Calculated properties

When N_O accompanied by added H near the interface of an a-SiO2 layer on a-InGaZnO4 (model #2) (1.8 Å into the amorphous SiO2 from interface 1) is calculated with HSE06 (remark: one site in one model; a metastable level; the passivant doesn't stay bonded at the defect; this method missed its lab check), the +2/+1 CTL referenced to the VBM of amorphous InGaZnO4 is 1.11 eV and the +1/0 CTL referenced to the VBM of amorphous InGaZnO4 is 0.52 eV.